Formula, Symmetry, Functional, Remark, Mixing enthalpy with respect to P21/c CoSbS and P21/c CoSbTe [meV per atom]
Co4Sb4TeS3, P1, OFR2, doubtful: it includes the strain energy of another functional's geometry, 48.22